LDA predicts that iron cyanamide (P-6m2, hexagonal) has a magnetization M of 0.00 μB/atom.

LDA predicts that ordered Ta0.5Nb0.5W0.5Mo0.5 (P4mm, tetragonal) has a density of states N(E) averaged over approximately EF ± 0.2 eV of 0.563 states/eV per atom and a mean carrier speed at the Fermi energy of 7.612 10⁵ m/s.

r2SCAN predicts that FeNiF6 (R-3) (remark: doubtful: the run may have ended in a false, metastable or unconverged electronic or spin state) has a lowest ω_opt(Γ) (< 0 if imaginary) of -500.2 cm-1.

r2SCAN gives YWO4 (Cmmm) (-3% biaxial strain in the (001) plane) a computed band gap Eg of 0.00 eV.

HSE06 predicts that MnGa (P2_13, cubic) (pressurized to 5 GPa) has a density of states N(E) averaged over approximately EF ± 0.2 eV of 0.619 states/eV per atom, a degree of spin polarisation around EF of -47.90 % and a highest spin magnetic moment among all atomic sites of 3.855 μ_B.

r2SCAN predicts that CaSWO6 (P3, trigonal) has an average volume per atom of 13.5 Å³ per atom.

PET-OMat-S (machine-learned potential) predicts that CaBi (P6_3/mmc, hexagonal) ((0001) plane strained biaxially by -0.8%) has a lowest ω_opt(Γ) (< 0 if imaginary) of 63.56 cm-1.

r2SCAN+D3(BJ) predicts that ordered PdSe0.75S1.25 (P3m1, trigonal) has a calculated density of 6.256 g cm⁻³, a ⟨dNN⟩ of 2.420 Å, a lattice constant a of 7.258 Å, a lattice constant c of 4.788 Å, a mean interatomic distance between selenium and its 3 nearest neighbouring atoms of 2.494 Å and a mean interatomic distance between sulfur and its 3 nearest neighbouring atoms of 2.411 Å.

PBEsol gives TlSbTeO6 (P312, trigonal) ((0001) plane strained biaxially by -1%) a computed band gap Eg of 1.76 eV.

r2SCAN+D3(BJ) gives LiBaAs (P-6m2, hexagonal) an average volume per atom of 26.8 Å³ per atom.

r2SCAN gives CoAuAgIn2 (P3m1, trigonal) an average volume per atom of 19.3 Å³ per atom.

PBEsol predicts that V3Zn (Cmmm, orthorhombic) has a Poisson's ratio (Hill) of 0.348, a longitudinal wave speed cL in a polycrystal of 6.021 km s⁻¹, a shear sound speed (polycrystalline) of 2.909 km s⁻¹ and a θD from elastic constants of 413.5 K.